monoclinic HfO<sub>2</sub>, Sc-Sc pair (Sc<sub>Hf</sub>–Sc<sub>Hf</sub>), charge -1, spin 1/2, about C1 symmetry, nucleus: Hf with 7 O at 2.04 to 2.23 Å, 2.21 Å from the atom with the most spin
functional: PBEsol on HSE06 geometries
remark: this charge is never the stable one; the isotropic part lacks core polarization
A<sub>iso</sub>(¹⁷⁷Hf): -13.1 MHz
dipolar ¹⁷⁷Hf hyperfine coupling constant T (A∥ = a<sub>iso</sub> + 2T): -0.41 MHz